Calculated properties

Rb2SiF6 (Fm-3m, No. 225), (110)-oriented surface, 11.9 Å thick
functional: optB88-vdW
electron affinity: 1.2 eV